Simulation summary

- a shorted capacitor of polar (Pca21) Hf0.5Zr0.5O2 (001) between Mo(110) electrodes, 8 cation planes thick, ordered alloy, bcc Mo strained to fit the film, abrupt single-domain model, polarization counted from cubic fluorite, with W in place of all the outermost cations and 1 O added for each outermost cation at its top interface: RPBE on r2SCAN+rVV10 geometries (remark: not checked against measurements) ΔΦBn (mean of top and bottom interfaces, up minus down polarization) -0.29 eV, net energy change on reversing the polarization from down to up -0.24 J m-2